Simulation summary

We ran r²SCAN+rVV10 on Ag16Cd7GaMoSi7Te8Se24 (Cm) and found that its formation enthalpy is -0.32 eV/atom.

When As1 La1 Te1 Zn1 (P3m1, No. 156) is calculated with r²SCAN+rVV10, the density is 5.95 g/cm3, the energy above the lowest-energy combination of other phases is 94 meV/atom and the cohesive energy is 3.98 eV/atom.

We ran r²SCAN+rVV10 on RbMgAlS3 (C2221) and found that its density is 2.45 g/cm3, its energy above the lowest-energy combination of other phases is 174 meV/atom and its cohesive energy is 4.02 eV/atom.

When FeB2 (P21/m) is calculated with DFT-r2SCAN, the shear modulus of elasticity is 250 GPa and the Young's modulus is 597 GPa.

We ran HSEsol on the barium lead tungsten oxide Ba2PbWO6 (C2/m, No. 12) and found that its formation enthalpy is -2.41 eV/atom.

We ran DFT-r2SCAN on intermetallic MnCoNi3Pt4 (Cm, No. 8) and found that its bulk modulus B0 is 205 GPa.

We ran DFT-r2SCAN on the (102) surface of NbV2Si (P42/mmc) and found that its E_surf is 2.18 J/m2.

We ran DFT-HSE06 on the sodium niobium molybdenum oxide NaNb3Mo2O14 (R32, No. 155) and found that its cell volume per atom is 16.2 A^3/atom.

We ran rev-vdW-DF2 on C1 I2 Pr2 (P-3m1, No. 164) and found that its cell volume per atom is 30.1 A^3/atom.

We ran r²SCAN+rVV10 on Cl1 Cu4 Hf8 Na1 P4 Se2 Si8 Te2 (I4/mmm, No. 139) and found that its cell volume per atom is 17.5 A^3/atom.

We ran DFT-r2SCAN on Y8RhSe7 (Cmmm) and found that its shear modulus of elasticity is 43 GPa and its Young's modulus is 108 GPa.

When a dilute solid solution of copper in hafnium titanium niobium carbide HfTiNbC3 (Imm2, No. 44) is calculated with DFT-PBEsol, the copper heat of solution is 2.28 eV, the copper solution energy E_sol at saturation is 2.28 eV, the lattice volume change per dissolved copper atom is 8.6 Å^3 and the change in heat of solution ΔH_sol on going from the elemental reference to saturation is 0.00 eV.